Calculated properties

bare amorphous InGaZnO4, surface In atom (bonded to 4 O, and to Cl of the adsorbate; 1.0 Å below the adsorbate-free surface's top heavy atom) beside intact adsorbed InCl3, coverage 0.86 per nm² / PBEsol ΔSCF on r²SCAN+rVV10 geometries (remark: its lab check passed, but had no case like this; one small patch, and a learned potential made the glass) / ΔBE(In 3d5/2) vs. the substrate peak: 0.09 eV